DFT results

When wurtzite SiC ((0001) biaxial strain, ε∥ = +1%, ε⊥ = 0) is calculated with Tersoff (force field), the energy relative to the unstrained cell is 3.808 meV/atom and the mean in-plane stress, positive in tension is 5.919 GPa.
We ran GGA-PBE on cubic Rb₂SnI₆ ((001) biaxial strain, ε∥ = +2.4%, ε⊥ = 0) and found that its energy relative to the unstrained cell is 2.552 meV/atom and its mean in-plane stress, positive in tension is 0.349 GPa.
When Ag3PO4 in C2/c (-2% biaxial strain in the (010) plane) is calculated with PET-OMat-S (machine-learned potential), the energy relative to the unstrained cell is 2.689 meV/atom and the mean in-plane stress, positive in tension is -1.506 GPa.
We ran PET-OMAD-S (machine-learned potential) on ordered Hf₀.₆Zr₀.₄N in R-3m, no. 166 (ε_[1-100] = +1%, uniaxial) and found that its energy relative to the unstrained cell is 1.109 meV/atom and its uniaxial stress, positive in tension is 3.072 GPa.
We ran PET-OMat-S (machine-learned potential) on NiO in R-3m, no. 166 (biaxial ε∥ = +2%, (0001) plane) and found that its energy relative to the unstrained cell is 7.068 meV/atom and its mean in-plane stress, positive in tension is 6.190 GPa.
We ran PET-OMat-S (machine-learned potential) on an isolated sheet of MoSe₂ (uniaxial ΔL/L0 = +2.4% along the in-plane direction orthogonal to a shortest lattice vector) and found that its energy relative to the unstrained cell is 4.836 meV/atom and its uniaxial stress, positive in tension is 2.057 N/m.
When YSc₂InN₄ in I-4m2, no. 119 (biaxial ε∥ = +1%, (001) plane) is calculated with GGA-PBE, the energy relative to the unstrained cell is 2.418 meV/atom and the mean in-plane stress, positive in tension is 3.121 GPa.
We ran GGA-PBE on In3GaN4 in P3m1 (-0.8% uniaxial strain along [0001]) and found that its energy relative to the unstrained cell is 0.636 meV/atom and its uniaxial stress, positive in tension is -1.605 GPa.
We ran PET-OMat-S (machine-learned potential) on FeB-type HfSi in Pnma (+2.4% biaxial strain in the (100) plane, other dimensions held) and found that its energy relative to the unstrained cell is 20.71 meV/atom and its mean in-plane stress, positive in tension is 7.631 GPa.
We ran SevenNet-l3i5 (machine-learned potential) on Fe₃Co₃Zn₂C₂ in P4mm, no. 99 (biaxial ε∥ = +2%, (001) plane) and found that its energy relative to the unstrained cell is 7.303 meV/atom and its mean in-plane stress, positive in tension is 5.329 GPa.
We ran GGA-PBE on YAlO3 in R-3c (+3% biaxial strain in the (0001) plane) and found that its energy relative to the unstrained cell is 25.45 meV/atom and its mean in-plane stress, positive in tension is 12.86 GPa.
We ran GGA-PBE on Cu₂ZnO₄ in I4₁/amd, no. 141 ((110) biaxial strain, ε∥ = +2%, ε⊥ = 0) and found that its energy relative to the unstrained cell is 2.898 meV/atom and its mean in-plane stress, positive in tension is 2.790 GPa.